DFT (r2SCAN) gives a slab cut parallel to the (101) plane of CrAl₄ intermetallic (~12 Å thick ({215} of the parent tetragonal lattice), outermost Al replaced by Ga) a magnetization M of 0.59 Bohr magnetons per atom. DFT (r2SCAN) gives BaCu2InSeS3 [Cm] a ρ_calc of 4.990 g/cc, a mean nearest-neighbour distance of 2.505 Å, an a-axis length of 8.406 Å, a lattice constant b of 9.345 Å, a cell parameter along the c axis of 6.288 Å and a lattice parameter β (conventional cell) of 131.7 degrees. DFT-PBEsol gives a neutral Sb vacancy (site 1 of 3) in Au5Sb3 [Pmm2] (32-atom cell) an average outward movement of the atoms coordinating the defect site of -0.182 Å. hybrid DFT (HSE06) gives the Ga(Sn) defect in BiC₂Hf₄Sn [P-6m2] (substitution level 1/4) (remark: doubtful) an energy of substitution of -0.08 eV. DFT (LDA) gives a neutral Nb-on-W antisite (next to 2 Nb and 6 Ta) in Ta2NbW3 [Cmmm] (36-atom cell, from the pure elements) (remark: doubtful: it includes the strain energy of another functional's geometry) an energy of formation of 0.11 eV. DFT (LDA) predicts that the (1 1 0) surface of TiVCrMn intermetallic [F-43m] (film 8.2 angstroms in thickness) has a density of electronic states g(E) within roughly 0.2 eV on either side of the Fermi level of 1.326 states/eV per atom. r²SCAN+SOC gives Nb₂Pt₉Al intermetallic [P4/mmm] a density of electronic states g(E) within roughly 0.4 eV on either side of the Fermi level of 0.696 states/eV per atom. DFT-PBEsol predicts that a (010) film of SrSn2Se3 (about 11 Å thick (on the ordered crystal's own axes), with Te for the outermost Se) has a CBM depth below vacuum of 3.93 eV. DFT (r2SCAN) predicts that the (1 0 1) surface of barium lead chloride (BaPbCl₄) [P4/mmm] (film 16.3 angstroms in thickness) has an ionization potential (IP) of 7.26 eV. rev-vdW-DF2 predicts that a (110) film of WRu2Si (about 8 Å thick (on the ordered crystal's own axes), with Ni for the outermost Ru) (remark: doubtful) has a density of electronic states g(E) within roughly 0.2 eV on either side of the Fermi level of 0.604 states/eV per atom. DFT-PBEsol predicts that the Pb(In) defect (site 1 of 5) in Cu₁₁In₉ intermetallic [P2/m] (substitution level 1/18) has a density of electronic states g(E) within roughly 0.4 eV on either side of the Fermi level of 0.255 states/eV per atom. hybrid DFT (HSE06) gives the (1 1 0) surface of TaFe intermetallic [Pm-3m] (film 4.3 angstroms in thickness) (remark: doubtful: it includes the strain energy of another functional's geometry) an E_surf of 2.69 J/m^2. DFT (r2SCAN) predicts that the AgLaOSe(1 0 1) surface [P4/nmm] (film 11.2 angstroms in thickness) has a CBM depth below vacuum of 1.68 eV. mBEEF gives the (0001) surface of VRu₃ intermetallic [P6₃/mmc] (film 8.4 angstroms in thickness) an electron work function of 4.60 eV. rVV10 gives a 2D form of BrFSn [P2₁/m] (1L) a cleavage energy Ecl of 0.62 J/m^2. HSE06+D3(BJ) gives a neutral Te vacancy in SbTeBr [C2/m] (36-atom cell, from the pure elements) (remark: doubtful: it includes the strain energy of another functional's geometry) an energy of formation of 1.49 eV.